Calculated properties

When TaMo2B2 [P4/mbm] (+0.8% biaxial strain in the (001) plane) is calculated with DFT-r2SCAN, the density of states within about 0.2 eV of the Fermi energy is 0.471 states/eV per atom, the E_strain is 2.950 meV per atom and the average in-plane stress (tensile positive) is 4.864 GPa.
We ran DFT-r2SCAN on copper antimony ditelluride [Cmmm] (remark: doubtful) and found that its average v_F is 7.443 10⁵ m/s.